According to HSE, a near-interfacial O_i defect in a heterostructure of a-Al₂O₃ on bixbyite In₂O₃(001) (2.7 Å into the amorphous Al2O3 from interface 2, bonded to 1 Al + 1 In + 1 O at charge +2, bonded to 3 Al at charge -2) (remark: one site in one model; one charge is only metastable; the defect moves or rebonds away from this site; its depth differs with its charge; this method missed its lab check) has a 0/-1 transition level above the VBM of bixbyite In₂O₃ of 2.86 eV, a transition level below conduction band of bixbyite In2O3 (0/-1) of -0.26 eV, a (0/-1) charge transition level above the a-Al₂O₃ VBM of 2.51 eV and a CTL (0/-1) depth below the a-Al₂O₃ CBM of 2.93 eV.